First-principles data

MgBeS2 [I-42d], (110) surface
functional: r2SCAN
γ_surf: 0.64 J m⁻²

triclinic C2H6B2F2 [P-1], (011) surface plane
functional: r2SCAN+D4
γ_surf: 0.09 J m⁻²

TiTaO3N [P212121], (100) surface
functional: r2SCAN
γ_surf: 1.40 J m⁻²

rhombohedral Fe8Sn [R-3], (3-2-12) surface plane
functional: r2SCAN
γ_surf: 2.22 J m⁻²

stannite-type Ag2ZnSnS4, (110) surface plane
functional: r2SCAN
γ_surf: 0.47 J m⁻²

rhombohedral Bi9Sb4As3 [R-3m], (01-12) surface plane
functional: r2SCAN+rVV10
remark: perhaps lowered by a distortion
γ_surf: 0.38 J m⁻²

cubic HgS2 [Pa-3], (511) surface plane
functional: r2SCAN
γ_surf: 0.22 J m⁻²

orthorhombic HfWRe2N6 [C222_1], (011) surface plane
functional: r2SCAN
γ_surf: 2.42 J m⁻²

CuPS [Pnma], (100) surface
functional: r2SCAN+rVV10
γ_surf: 0.65 J m⁻²

Hf5Mo3O [P4/mmm], (113) surface
functional: PBEsol
γ_surf: 2.38 J m⁻²

cubic MgNi2O4 [Fd-3m], (100) surface plane
functional: r2SCAN
γ_surf: 1.14 J m⁻²

Ba3GaO5 [I4/mcm], (101) surface
functional: r2SCAN
γ_surf: 0.55 J m⁻²

monoclinic ZrTi2 [C2/m], (11-2) surface plane
functional: r2SCAN
γ_surf: 1.89 J m⁻²

orthorhombic LiY2AlB8 [Amm2], (111) surface plane
functional: r2SCAN
γ_surf: 2.07 J m⁻²

ZrS2 [P-3m1], (0001) surface
functional: r2SCAN+rVV10
γ_surf: 0.16 J m⁻²

Nb6RhAl [Pm-3], (100) surface
functional: r2SCAN
γ_surf: 2.44 J m⁻²

rhombohedral Ba6NiHf5O18 [R-3m], (10-11) surface plane, spin polarisation off
functional: r2SCAN+rVV10
γ_surf: 1.45 J m⁻²

cubic RhAsSe [P2_13], (100) surface plane
functional: r2SCAN+D4
γ_surf: 1.32 J m⁻²

Ga3Si6P3N16 [P1], (01-1) surface
functional: r2SCAN
remark: may be polar
γ_surf: 2.49 J m⁻²

Fe2Se3S [P21], (011) surface, no spin
functional: r2SCAN+rVV10
γ_surf: 1.38 J m⁻²

Sc2Ti3Sn3 [P63/mcm], (10-11) surface
functional: r2SCAN
remark: perhaps lowered by a distortion
γ_surf: 0.99 J m⁻²

orthorhombic MgHg2Se3 [Cmc2_1], (010) surface plane
functional: r2SCAN+rVV10
γ_surf: 0.35 J m⁻²

monoclinic TaAs4 [C2/c], (241) surface plane
functional: r2SCAN+rVV10
remark: perhaps lowered by a distortion
γ_surf: 0.84 J m⁻²

C40 NbSi2, (11-22) surface plane
functional: r2SCAN
γ_surf: 2.22 J m⁻²